Simulation summary

Calculations on Cu₃Pt₃Co (space group #44) with PBEsol yield an energy of formation of 0.0 eV/atom. Calculations on Mg2CrB6 (space group P6/mmm) with PET-OMat-S (machine-learned potential) yield an energy of formation of -0.2 eV/atom. With r2SCAN, we obtain for Nb₂TaZrN₄ (space group #156) (remark: doubtful: it includes the strain energy of another functional's geometry) an energy of formation of -1.4 eV/atom. Calculations on Cu₆CTe (space group #187) with PET-OMat-S (machine-learned potential) yield an energy of formation of 0.6 eV/atom. With PBE, we obtain for VTa (space group #65) an energy of formation of 0.1 eV/atom. With PBE, we obtain for ordered Sn₀.₅Ge₀.₅ (space group #166) an energy of formation of 0.1 eV/atom. Calculations on Cr₃WO₁₂ (space group #6) with vdW-DF-cx (remark: doubtful: it includes the strain energy of another functional's geometry) yield an energy of formation of -1.8 eV/atom. Calculations on NaP₂SbSe₆ (space group #5) with PBE+D3(BJ) yield an energy of formation of -0.3 eV/atom. With RPBE, we obtain for Pd3NiGe4 (space group Pm) an energy of formation of -0.4 eV/atom. Calculations on Sr2TiRuO6 (space group P4/mmm) with MS2 (remark: doubtful: it includes the strain energy of another functional's geometry) yield an energy of formation of -2.7 eV/atom. With MACE-MPA-0 (machine-learned potential), we obtain for In₅AlSbAs₅ (space group #6) an energy of formation of -0.2 eV/atom. Calculations on Zr₂CS MAX phase (space group #194) with TPSS (remark: doubtful: it includes the strain energy of another functional's geometry) yield an energy of formation of -1.5 eV/atom. With PBEsol, we obtain for AlV3O6 (space group Pm) an energy of formation of -2.4 eV/atom. With LDA, we obtain for gamma-GeTe (remark: doubtful: it includes the strain energy of another functional's geometry) an energy of formation of -0.1 eV/atom. In the lab, GeTe (R3m) shows a formation enthalpy of -33.5 kJ/mol. With PBE, we obtain for TiSnSr₂O₆ (space group #87) an energy of formation of -2.7 eV/atom. Calculations on ordered Mo₀.₅W₀.₅PI (space group #187) with PBE+D3(BJ) yield an energy of formation of 0.1 eV/atom.